Calculated properties

We ran optB88-vdW//rev-vdW-DF2 on CH3CH2I(ads) → CH2CH2I(ads) + H(ads) on acetylacetonate-covered Ir(111) (3.1 ligands/nm²) (1.61 nm² cell, acac: acetylacetonate) (remark: the same calculation in rev-vdW-DF2 missed its lab check on clean surfaces' barriers; the layer has a lower arrangement that the search missed; the barrier may be too high, as the path starts above the reactants' lowest state; the layer rearranges into a higher form than its reference, and a lower one may exist; the search may have missed a lower arrangement of the layer; it binds differently on the clean surface; the clean surface's cell may differ in width) and found that its transition-state destabilisation relative to the clean surface, both energies referenced to the gas (positive = less stable) is 1.89 eV.

When the reaction HI* → H* + I* on Ru(0001) precovered with 2.0 CH2CHCHCH2 per nm² (1.02 nm² cell) is calculated with rev-vdW-DF2 (remark: this method missed its lab check on clean surfaces' barriers; the clean surface's value is doubtful), the transition-state destabilisation relative to the clean surface, both energies referenced to the gas (positive = less stable) is 0.20 eV.

When the reaction N2H4* → 2 NH2* on Rh(111) precovered with 1.9 (EtCp) per nm² (periodic surface cell of 1.57 square nanometres) is calculated with rev-vdW-DF2 (remark: this method missed its lab check on clean surfaces' barriers; the clean surface's cell may differ in width), the transition-state destabilisation relative to the clean surface, both energies referenced to the gas (positive = less stable) is 0.48 eV.

When the reaction MoCp2Cl2* → Mo(cyclo[CCHCHCHCH])CpCl2* + H* on Mo(110) precovered with 14.3 Zn per nm² (periodic surface cell of 1.75 square nanometres) is calculated with rev-vdW-DF2 (remark: this method missed its lab check on clean surfaces' barriers; the barrier may be too high, as the path starts above the reactants' lowest state; it binds differently on the clean surface), the transition-state destabilisation relative to the clean surface, both energies referenced to the gas (positive = less stable) is 2.39 eV.